First-principles data

HSE06 ΔSCF on r2SCAN geometries gives a Zn atom (neighbours O at 1.83, 1.88 and 1.99 Å; nearest metal Zn at 2.88 Å; 2.19 Å from the defect) at an O vacancy (charge +2; the missing O was bonded to 2 In and 1 Zn; nearest metals In at 2.1 Å, Zn at 2.2 Å, In at 2.3 Å, Zn at 2.6 Å and Zn at 3.2 Å) in amorphous In-Zn oxide (In:Zn = 1:2) (remark: not checked against measurements; a learned potential made the glass; without the cell's charged background, about 0.2 eV higher per unit of positive charge) a Zn 2p core-level binding energy shift relative to the Zn average in the defect-free film of 1.11 eV.

r2SCAN ΔSCF predicts that the metal atom (of those within 4 Å) whose 1s level changes most at interstitial H (charge +1) in amorphous InGaZnO4 (remark: not checked against measurements; a learned potential made the glass; without the cell's charged background, about 0.2 eV higher per unit of positive charge; some sites aren't minima in HSE06; some sites include a lasting rearrangement of the glass) has an average Zn 2p chemical shift at 27 zinc sites from the mean zinc binding energy in the defect-free film of 0.14 eV, a ΔE$_{B}$(Zn 2p) relative to the Zn average in the defect-free film (minimum of 27 Zn sites) of -0.43 eV, a Zn 2p core-level binding energy shift relative to the Zn average in the defect-free film (maximum over 27 sites where the atom is Zn) of 0.67 eV and a ΔE$_{B}$(Zn 2p) relative to the Zn average in the defect-free film (mean of the 9 sites coordinated to 5 O) of 0.06 eV.